Calculated properties

Calculations on Cd2Na (P6/mmm, No. 191) with DFT-r2SCAN yield a r2SCAN resistivity of a square wire of width 8 nm at room temperature of 19.9 μΩ-cm.
With DFT-r2SCAN, we obtain for PtLi2Si (F-43m, No. 216) a r2SCAN resistivity of a square wire of width 8 nm at room temperature of 20.6 μΩ-cm.
With DFT-r2SCAN, we obtain for Zr3Sn (Pm-3m) a r2SCAN resistivity of a square wire of width 8 nm at room temperature of 76.2 μΩ-cm.
With DFT-r2SCAN, we obtain for NaSn (P4/mmm) a r2SCAN resistivity of a square wire of width 8 nm at room temperature of 20.8 μΩ-cm.
Calculations on PtLaSi (I4_1md, No. 109) with DFT-r2SCAN yield a r2SCAN resistivity of a square wire of width 8 nm at room temperature of 131.5 μΩ-cm.
Calculations on Al2CuLi (Fm-3m, No. 225) with DFT-r2SCAN yield a r2SCAN resistivity of a square wire of width 8 nm at room temperature of 19.1 μΩ-cm.
Calculations on Ag2Mg2Sr (I4/mmm, No. 139) with DFT-r2SCAN yield a r2SCAN resistivity of a square wire of width 8 nm at room temperature of 19.7 μΩ-cm.
With DFT-r2SCAN, we obtain for Th2Sb2AsS (P4mm, No. 99) a r2SCAN resistivity of a square wire of width 8 nm at room temperature of 28.9 μΩ-cm.
Calculations on PtAu (R-3m) with DFT-r2SCAN yield a r2SCAN resistivity of a square wire of width 8 nm at room temperature of 12.1 μΩ-cm.
With DFT-r2SCAN, we obtain for PdRuSc2 (Fm-3m, No. 225) a r2SCAN resistivity of a square wire of width 8 nm at room temperature of 22.5 μΩ-cm.
With DFT-r2SCAN, we obtain for Sn4PtPd (P4/mmm, No. 123) a r2SCAN resistivity of a square wire of width 8 nm at room temperature of 20.4 μΩ-cm.
With DFT-r2SCAN, we obtain for Ag3Pd2Sr (P6/mmm, No. 191) a r2SCAN resistivity of a square wire of width 8 nm at room temperature of 20.8 μΩ-cm.
With DFT-r2SCAN, we obtain for MoBeB (P-6m2) a r2SCAN resistivity of a square wire of width 8 nm at room temperature of 14.8 μΩ-cm.
Calculations on Ta2MoRe (Fm-3m) with DFT-r2SCAN yield a r2SCAN resistivity of a square wire of width 8 nm at room temperature of 15.7 μΩ-cm.
Calculations on InPd5P (P4/mmm, No. 123) with DFT-r2SCAN yield a r2SCAN resistivity of a square wire of width 8 nm at room temperature of 34.6 μΩ-cm.
With DFT-r2SCAN, we obtain for Zn3Ni (I4/mmm, No. 139) a r2SCAN resistivity of a square wire of width 8 nm at room temperature of 19.5 μΩ-cm.